Simulation summary

CoTi2S4 [C2/m]; r²SCAN; bulk resistivity times mean free path along the axis where the product is largest: 81.3 ×10⁻¹⁶ Ω m²